Simulation summary

InGaZnO4 (amorphous, low density, 5.53 g/cm³), O atom (bonded to 1 In, 1 Ga and 2 Zn at 1.83 to 2.49 Å), sample 6, generated by quenching, no defect introduced / LAK on r2SCAN geometries (remark: such values missed their lab check; a learned potential made the glass) / C_Q (e²qQ/h) of ¹⁷O: 3.91 MHz